Within r2SCAN+U, pyrite-type nickel(II) fluoride is found to have an elastic modulus c11 of 212 GPa, an elastic modulus c12 of 103 GPa and an elastic modulus c44 of 67.5 GPa.

Co1 Ge4 Ni3 (Pm) was studied in DFT (r2SCAN), where its elastic modulus c11 equals 248 GPa, its elastic modulus c12 equals 158 GPa, its elastic modulus c13 equals 106 GPa, its elastic modulus c22 equals 196 GPa, its elastic modulus c23 equals 117 GPa and its elastic modulus c33 equals 220 GPa.

YScPdAu (Amm2) was studied in DFT (r2SCAN), where its elastic modulus c11 equals 140 GPa, its elastic modulus c12 equals 72.1 GPa, its elastic modulus c13 equals 96.9 GPa, its elastic modulus c22 equals 105 GPa, its elastic modulus c23 equals 79.4 GPa and its elastic modulus c33 equals 147 GPa.

Au2 Ba3 Ca2 (C2/m) was studied in DFT (r2SCAN), where its elastic modulus c11 equals 30.2 GPa, its elastic modulus c12 equals 13.8 GPa, its elastic modulus c13 equals 7.4 GPa, its elastic modulus c22 equals 38.4 GPa, its elastic modulus c23 equals 13.1 GPa and its elastic modulus c33 equals 26.1 GPa.

MnInSn2Se5 (Cmc21) was studied in r2SCAN+rVV10, where its elastic modulus c44 equals 12.2 GPa, its elastic modulus c55 equals 10.2 GPa and its elastic modulus c66 equals 13.6 GPa.

Co1 Mo1 Pt6 (C2/m) was studied in DFT (r2SCAN), where its elastic modulus c44 equals 152 GPa, its elastic modulus c55 equals 78.7 GPa, its elastic modulus c66 equals 130 GPa, its elastic modulus c15 equals -12.3 GPa, its elastic modulus c25 equals -14.7 GPa and its elastic modulus c35 equals 25.4 GPa.

Within DFT (r2SCAN), ordered Hf1.5Zr0.5N (C2/m) is found to have an elastic modulus c44 of 159 GPa, an elastic modulus c55 of 127 GPa, an elastic modulus c66 of 55.9 GPa, an elastic modulus c15 of 7.8 GPa, an elastic modulus c25 of 34.5 GPa and an elastic modulus c35 of -26.2 GPa.

F6 K1 Rb2 Sc1 (P2_1/c) was studied in DFT (r2SCAN), where its elastic modulus c11 equals 53.0 GPa, its elastic modulus c12 equals 35.5 GPa, its elastic modulus c13 equals 29.2 GPa, its elastic modulus c22 equals 51.5 GPa, its elastic modulus c23 equals 23.0 GPa and its elastic modulus c33 equals 67.0 GPa.

Bi1 In2 Sb1 Te4 (P2/m) was studied in r2SCAN+rVV10, where its elastic modulus c11 equals 75.0 GPa, its elastic modulus c12 equals 18.7 GPa, its elastic modulus c13 equals 28.6 GPa, its elastic modulus c22 equals 74.7 GPa, its elastic modulus c23 equals 28.5 GPa and its elastic modulus c33 equals 49.4 GPa.

Within DFT (r2SCAN), GdPtGe2 (Immm) is found to have an elastic modulus c11 of 205 GPa, an elastic modulus c12 of 59.2 GPa, an elastic modulus c13 of 93.8 GPa, an elastic modulus c22 of 247 GPa, an elastic modulus c23 of 72.3 GPa and an elastic modulus c33 of 184 GPa.

Pb2OClF (Cmme) was studied in DFT (r2SCAN), where its elastic modulus c44 equals 11.1 GPa, its elastic modulus c55 equals 10.1 GPa and its elastic modulus c66 equals 11.1 GPa.

Within r2SCAN+U, Ce1 K2 Mn1 O4 (P2/m) is found to have an elastic modulus c44 of 34.7 GPa, an elastic modulus c55 of 34.4 GPa, an elastic modulus c66 of 35.1 GPa, an elastic modulus c15 of -7.1 GPa, an elastic modulus c25 of -4.1 GPa and an elastic modulus c35 of -3.7 GPa.

Au2 Gd1 Si2 (I4/mmm) was studied in DFT (r2SCAN), where its elastic modulus c11 equals 193 GPa, its elastic modulus c12 equals 63.5 GPa, its elastic modulus c13 equals 105 GPa, its elastic modulus c33 equals 206 GPa, its elastic modulus c44 equals 68.7 GPa and its elastic modulus c66 equals 32.1 GPa.

Within r2SCAN+U, Ag1 Ba2 Co3 F12 (C2/m) is found to have an elastic modulus c46 of 4.8 GPa.

Ir5 Mg1 Ta4 (P4/mmm) was studied in DFT (r2SCAN), where its elastic modulus c11 equals 357 GPa, its elastic modulus c12 equals 192 GPa, its elastic modulus c13 equals 178 GPa, its elastic modulus c33 equals 346 GPa, its elastic modulus c44 equals 128 GPa and its elastic modulus c66 equals 68.7 GPa.

Al4 Cu1 (I4/m) was studied in DFT (r2SCAN), where its elastic modulus c16 equals 9.8 GPa.